Simulation summary

Crystal	Space group	System	Method	Remark	Result	expt.
CaCu₂S₂	P3̄m1	-	HSE06	-	calculated max. energy gap near EF 2.436 eV; calculated highest occupied to lowest unoccupied eigenvalue gap 2.436 eV	-
V₂P	Pnma	substitutional niobium on the vanadium site (Nb_V) (13-fold site), Nb doping level: 6.25%	LDA	-	D(E) averaged from about 0.4 eV below to about 0.4 eV above EF 0.827 states/eV per atom	-
NbVB(100)	I4/mmm	slab thickness = 4.9 Å	optB88-vdW	-	electron work function 3.78 eV	-
TiCu₂Al₄(112̄0)	R3m	slab thickness = 4.2 Å	PBEsol	-	electron work function 4.17 eV	-
MgRh₆SiAs₃	P6̄m2	-	r²SCAN-L	-	D(E) averaged from about 0.4 eV below to about 0.4 eV above EF 0.466 states/eV per atom	-
CoPt₉Ni₂	P4/mmm	substitutional palladium on the nickel site (Pd_Ni), 1 in every 8 substituted	r²SCAN	-	ΔE_sub 0.12 eV	-
VNbO₄	C2/m	-	HSE06	-	maximum atom-resolved spin moment 1.610 μ_B	-
MgCd₃Zn₂O₆	Cm	substitutional manganese on the zinc site (Mn_Zn) (site 1 of 2), 1 in every 4 substituted	r²SCAN	-	net spin magnetic moment per cell 4.958 μ_B; maximum atom-resolved spin moment 4.081 μ_B	-
LiCuIn2Se4	I-42m	neutral Se vacancy, 32-atom cell, from the pure elements	r²SCAN+rVV10	-	defect formation enthalpy ΔHf 2.69 eV	-
Ag2WSe4	I-42m	-	rVV10	-	orientationally averaged effective hole mass (harmonic average) 0.745 m₀; isotropic shear modulus μ (Hill approximation) 13.32 GPa; Hill-averaged Young's modulus 33.89 GPa; c11 63.24 GPa; c12 13.37 GPa	-
Pt₆GaAl	P4/mmm	-	mBEEF	-	V/N 14.2 A^3/atom	-
Li3CuCl4	R3m	neutral Cl vacancy (site 3 of 4), 32-atom cell	DD-RSH-CAM	doubtful	calculated max. energy gap near EF 2.856 eV	-
Nb2O5	C2/m	-	SCAN0	-	calculated max. energy gap near EF 5.078 eV; calculated highest occupied to lowest unoccupied eigenvalue gap 5.078 eV	Nb2O5 (phase not stated): band gap = 3.4 eV (approximate)
WMoSi₂	P4mm	-	HSE06	-	D(E) averaged from about 0.4 eV below to about 0.4 eV above EF 0.256 states/eV per atom	-
Y₄SbAsSe₂	P2/m	substitutional germanium on the arsenic site (Ge_As), 1 in every 4 substituted	PBEsol	-	ΔE_sub 1.04 eV	-
paramontroseite VO₂(100)	Pnma	slab thickness = 13.9 Å	WC	-	net magnetic moment μ 0.33 μB per atom	-